(110)-oriented Ge$_{2}$MoSi$_{2}$Ti surface (No. 22), 6.3 Å slab | LDA | E$_{vac}$ − E$_{F}$ 4.51 eV
BiInSe$_{3}$, two-dimensional (2D) nanosheet, at an in-plane biaxial strain of -0.8% | WC (remark: doubtful) | ionisation energy 6.09 eV
(100)-oriented ordered Sn$_{0.5}$Si$_{0.5}$O$_{2}$ surface (No. 113), 4.5 Å slab | MACE-MPA-0+D3(BJ) (machine-learned potential) | surface energy γ 0.71 J/m2
alpha-CdSO4 (Pmn21), (100) surface, 13.0 Å film | PBEsol | ionisation energy 7.65 eV
LiZn$_{3}$ (No. 194), Ga$_{\mathrm{Li}}$ center, substituted fraction x = 1/6 | rSCAN | density of states within about 0.4 eV of the Fermi energy 0.209 states/eV per atom
GeBiSbTe4 (No. 160), atomically thin sheet, layer count 1 | HSE06 (remark: doubtful) | ionisation energy 4.66 eV
AsGaIn$_{2}$P$_{2}$ (No. 156), Va$_{\mathrm{In}}^{×}$ center (next to 4 P), 24-atom supercell | LDA | computed widest band gap in the vicinity of the Fermi level 0.305 eV | computed E$_{gap}$ (HOMO-LUMO) 0.000 eV
B2 MnPd, Va$_{\mathrm{Mn}}^{×}$ center, 32-atom supercell | PBEsol | density of states within about 0.4 eV of the Fermi energy 0.566 states/eV per atom | electron spin polarization in an energy window around E$_{F}$ -2.51 % | net spin magnetisation per cell 4.221 μB | maximum spin magnetic moment on a single atom 3.804 μB
ordered AgSbTe$_{0.5}$Se$_{1.5}$ (No. 139) | SevenNet-l3i5 (machine-learned potential) | mean atomic volume 25.1 Å^3/atom
S$_{4}$SnTa (No. 10) | optB88-vdW | ΔE$_{f}$ -0.88 eV atom⁻¹
MoSeTe (P-3m1), sheet, 2 layers | PBE | electron affinity χ 3.51 eV
Hg$_{8}$S$_{3}$Te$_{6}$Zn (No. 157) | PBE | mean atomic volume 32.5 Å^3/atom